Formula  Symmetry  System  expt.  Method  Result
CuSeS  Pca2<sub>1</sub>, No. 29  biaxial ε<sub>∥</sub> = +1%, (001) plane  -  PBE  near-Fermi-level density of states (DOS, window half-width ≈ 0.4 eV) 0.571 states/eV per atom; energy relative to the unstrained structure 1.072 meV atom⁻¹; mean biaxial stress (tension positive) 0.954 GPa
As<sub>2</sub>Te<sub>3</sub> (arsenic tritelluride)  -  atomically thin sheet  -  PBEsol  CBM depth below vacuum 3.71 eV
RhNi<sub>5</sub>Cu<sub>2</sub>Al<sub>8</sub>  Cmmm, No. 65  -  -  SCAN  calculated bandgap 0.00 eV
ZrS<sub>2</sub> (zirconium(IV) sulfide)  Fm-3m, No. 225  -  -  PBE+D3(BJ)  volume 19.8 Å³/atom
ordered In<sub>0.5</sub>Ga<sub>0.5</sub>Se  P4/mmm, No. 123  -  -  PBEsol  near-Fermi-level density of states (DOS, window half-width ≈ 0.2 eV) 0.388 states/eV per atom
Al<sub>3</sub>P<sub>2</sub>As  Imm2, No. 44  -  -  PBEsol  polycrystalline P-wave velocity 7.026 km/s; v<sub>t</sub> (polycrystal) 3.923 km/s; elastic Debye temperature θ<sub>D</sub> 469.4 K
GeSi2  C2/m  +3% uniaxial strain along [100], other dimensions held  -  PBE  electron band mass 0.19 m_e
HfTa<sub>3</sub>NbC<sub>5</sub>  I4mm, No. 107  -  -  SevenNet-l3i5 (machine-learned potential)  lowest zone-center optical phonon frequency (negative if imaginary) 75.65 1/cm
As<sub>2</sub>Se<sub>3</sub> (arsenic selenide)  -  atomically thin sheet  -  PBE0@PBE  calculated bandgap 1.83 eV
PtZnSeTe  P4/mmm  -  -  PBEsol  near-Fermi-level density of states (DOS, window half-width ≈ 0.2 eV) 0.331 states/eV per atom; Fermi-surface average of v<sub>F</sub> 9.777 10⁵ m/s
bromargyrite (silver(I) bromide)  -  -  AgBr (phase not stated): smallest direct gap 4.44 eV (4.2 K, exciton peak plus binding energy, optical absorption)  HSE06  calculated minimum direct band gap 3.783 eV
ordered Sc<sub>0.75</sub>Al<sub>0.25</sub>N  Pm, No. 6  biaxial ε<sub>∥</sub> = -2%, (010) plane  -  HSE06  calculated minimum direct band gap 2.693 eV
YPt<sub>3</sub>B  Pm-3m, No. 221  -  -  r2SCAN  volume 16.1 Å³/atom
B2 IrAl  Pm-3m, No. 221  pressure: 4 GPa  -  PBE  Fermi-surface average of v<sub>F</sub> 4.510 10⁵ m/s; directionally averaged bare plasma frequency 4.380 eV; (ρλ)_avg over directions 23.03 10⁻¹⁶ Ω m²
LaAgO<sub>3</sub>  Pm-3m, No. 221  pressure: 15 GPa  -  r2SCAN  calculated bandgap 0.00 eV
YAlN2  P3m1  on the lattice of InAlN2  -  PBEsol  mean nearest-neighbour distance 1.958 Å; average Y-site bond length (4 nearest neighbors) 2.142 Å
Mg2Zn2TeSe3  R3m  -  -  PBEsol  a-axis lattice constant 4.157 Å; unit-cell parameter c 41.26 Å; mass per unit volume 4.388 g/cc; mean nearest-neighbour distance 2.518 Å
HfSiO<sub>4</sub> (hafnium orthosilicate)  P-42<sub>1</sub>m, No. 113  pressure: 5 GPa  -  HSE06  calculated minimum direct band gap 4.875 eV
Bi<sub>2</sub>Te<sub>3</sub> (bismuth(III) telluride)  -  atomically thin sheet  -  HSE06  calculated minimum direct band gap 1.859 eV
SiGe<sub>5</sub>  P2<sub>1</sub>, No. 4  -  -  PBEsol  calculated minimum direct band gap 0.599 eV
NbTiIr<sub>4</sub>  F-43m, No. 216  -  -  PET-MAD-S 1.6 (machine-learned potential)  ΔE<sub>f</sub> -0.36 eV atom⁻¹
RuCo3  R-3m  -  -  PBEsol  magnetic moment per atom 1.03 Bohr magnetons per atom
LaYGa2S6  R32  at 15 GPa  -  HSE06@PBE  calculated minimum direct band gap 1.592 eV
ordered Ta<sub>0.5</sub>Nb<sub>0.5</sub>Bi  Cm, No. 8  -  -  PBE  volume 23.7 Å³/atom